First-principles data

LuAsO4 (I41/amd) was studied in a calculation of effective masses (r2SCAN on HSE06's structure, without spin-orbit coupling), where its hole effective mass in the lightest direction equals 2.88 m_e, its largest principal effective mass of holes equals 5.30 m_e, its vertical energy spacing from the valence band edge to the next band below equals 0.24 eV, its minimum energy separation to the next conduction band for states near the CBM equals 2.06 eV and its smallest energy separation to the next band among states near the valence band maximum equals 0.00 eV.

strontium plumbate (R3̄) was studied in a calculation of effective masses (r2SCAN on HSE06's structure, without spin-orbit coupling), where its hole effective mass in the lightest direction equals 3.88 m_e, its largest principal effective mass of holes equals 5.12 m_e, its vertical energy spacing from the valence band edge to the next band below equals 0.15 eV, its minimum energy separation to the next conduction band for states near the CBM equals 2.59 eV and its smallest energy separation to the next band among states near the valence band maximum equals 0.00 eV.

TaO₂I (Cmcm) was studied in r2SCAN+D4, where its hole effective mass in the lightest direction equals 0.43 m_e, its largest principal effective mass of holes equals 2.91 m_e, its vertical energy spacing from the valence band edge to the next band below equals 0.27 eV and its hole effective mass averaged in the layer plane equals 0.66 m_e.

SrCu₂GeSe₄ (Ama2) was studied in a calculation of effective masses (r2SCAN on HSE06's structure, without spin-orbit coupling), where its hole effective mass in the lightest direction equals 0.46 m_e, its largest principal effective mass of holes equals 3.89 m_e, its vertical energy spacing from the valence band edge to the next band below equals 0.41 eV, its minimum energy separation to the next conduction band for states near the CBM equals 0.49 eV, its smallest energy separation to the next band among states near the valence band maximum equals 0.24 eV and its energy of the lowest opposite-spin conduction state above the conduction band minimum equals 0.00 eV.

ilmenite-type magnesium metagermanate (R3̄) was studied in a calculation of effective masses (r2SCAN on HSE06's structure, without spin-orbit coupling), where its hole effective mass in the lightest direction equals 2.95 m_e, its largest principal effective mass of holes equals 4.95 m_e, its vertical energy spacing from the valence band edge to the next band below equals 0.13 eV, its minimum energy separation to the next conduction band for states near the CBM equals 2.94 eV and its smallest energy separation to the next band among states near the valence band maximum equals 0.01 eV.

RbTlH₂S₂ (Pm) was studied in a calculation of effective masses (r2SCAN on HSE06's structure, without spin-orbit coupling), where its hole effective mass in the lightest direction equals 0.37 m_e, its largest principal effective mass of holes equals 0.89 m_e, its vertical energy spacing from the valence band edge to the next band below equals 1.22 eV, its minimum energy separation to the next conduction band for states near the CBM equals 1.02 eV and its smallest energy separation to the next band among states near the valence band maximum equals 1.13 eV.

MgGa₂SiN₄ (I4̄2m) was studied in a calculation of effective masses (r2SCAN on HSE06's structure, without spin-orbit coupling), where its hole effective mass in the lightest direction equals 0.83 m_e, its largest principal effective mass of holes equals 1.64 m_e, its vertical energy spacing from the valence band edge to the next band below equals 0.66 eV, its minimum energy separation to the next conduction band for states near the CBM equals 0.55 eV and its smallest energy separation to the next band among states near the valence band maximum equals 0.48 eV.

Within a calculation of effective masses (r2SCAN on HSE06's structure, without spin-orbit coupling), Na₃La₃Sn₂Se₈ (C2) is found to have a hole effective mass in the lightest direction of 0.17 m_e, a largest principal effective mass of holes of 45.73 m_e, a vertical energy spacing from the valence band edge to the next band below of 0.44 eV, a minimum energy separation to the next conduction band for states near the CBM of 0.06 eV, a smallest energy separation to the next band among states near the valence band maximum of 0.31 eV and an energy of the lowest opposite-spin conduction state above the conduction band minimum of 0.00 eV.

Sr₂CdAs₂ (Pmmn) was studied in a calculation of effective masses (r2SCAN on HSE06's structure, without spin-orbit coupling), where its hole effective mass in the lightest direction equals 0.11 m_e, its largest principal effective mass of holes equals 1.05 m_e, its vertical energy spacing from the valence band edge to the next band below equals 0.36 eV, its minimum energy separation to the next conduction band for states near the CBM equals 0.23 eV, its smallest energy separation to the next band among states near the valence band maximum equals 0.29 eV and its mean m* of the heavier charge carrier (r²SCAN) equals 0.28 m_e.

Within a calculation of effective masses (r2SCAN on HSE06+D3's structure, without spin-orbit coupling), AlSiS (R3̄m) is found to have a hole effective mass in the lightest direction of 0.30 m_e, a vertical energy spacing from the valence band edge to the next band below of 0.00 eV, a minimum energy separation to the next conduction band for states near the CBM of 0.37 eV and a smallest energy separation to the next band among states near the valence band maximum of 0.00 eV.

Cd₂SeBr₂ (I4̄m2) was studied in a calculation of effective masses (r2SCAN on HSE06+D3's structure, without spin-orbit coupling), where its hole effective mass in the lightest direction equals 0.87 m_e, its largest principal effective mass of holes equals 1.85 m_e, its vertical energy spacing from the valence band edge to the next band below equals 0.00 eV, its minimum energy separation to the next conduction band for states near the CBM equals 2.33 eV and its smallest energy separation to the next band among states near the valence band maximum equals 0.00 eV.

Within r2SCAN+D4, WMoSe2S2 (P-6m2) is found to have a hole effective mass in the lightest direction of 0.68 m_e, a largest principal effective mass of holes of 1.30 m_e, a vertical energy spacing from the valence band edge to the next band below of 1.07 eV and a hole effective mass averaged in the layer plane of 0.68 m_e.

Within a calculation of effective masses (r2SCAN on HSE06's structure, without spin-orbit coupling), Mg4ZnO5 (I4/mmm) is found to have a hole effective mass in the lightest direction of 0.58 m_e, a vertical energy spacing from the valence band edge to the next band below of 0.73 eV, a minimum energy separation to the next conduction band for states near the CBM of 2.36 eV and a smallest energy separation to the next band among states near the valence band maximum of 0.59 eV.

Within a calculation of effective masses (r2SCAN on HSE06's structure, without spin-orbit coupling), Cs2CdO2 (I4/mmm) is found to have a hole effective mass in the lightest direction of 2.09 m_e, a largest principal effective mass of holes of 2.32 m_e, a vertical energy spacing from the valence band edge to the next band below of 0.18 eV, a minimum energy separation to the next conduction band for states near the CBM of 1.82 eV and a smallest energy separation to the next band among states near the valence band maximum of 0.00 eV.

Na4BiGaO6 (C2) was studied in a calculation of effective masses (r2SCAN on HSE06's structure, without spin-orbit coupling), where its hole effective mass in the lightest direction equals 6.73 m_e, its largest principal effective mass of holes equals 22.51 m_e, its vertical energy spacing from the valence band edge to the next band below equals 0.11 eV, its minimum energy separation to the next conduction band for states near the CBM equals 3.93 eV and its smallest energy separation to the next band among states near the valence band maximum equals 0.00 eV.

Within a calculation of effective masses (r2SCAN on HSE06's structure, without spin-orbit coupling), LiMg₃SiAs (Pmm2) is found to have a hole effective mass in the lightest direction of 0.18 m_e, a largest principal effective mass of holes of 5.80 m_e, a vertical energy spacing from the valence band edge to the next band below of 0.11 eV, a minimum energy separation to the next conduction band for states near the CBM of 0.54 eV, a smallest energy separation to the next band among states near the valence band maximum of 0.04 eV and an energy of the lowest opposite-spin conduction state above the conduction band minimum of 0.00 eV.